{"compound": "rhombohedral Ca3CuGa2P3S", "space_group": "R3m", "method": "r2SCAN", "theoretical energy band gap [eV]": 0.29}
{"compound": "orthorhombic dysprosium indium oxide DyIn3O6", "space_group": "I212121", "method": "HSE06", "remark": "4f levels left out", "theoretical energy band gap [eV]": 3.13}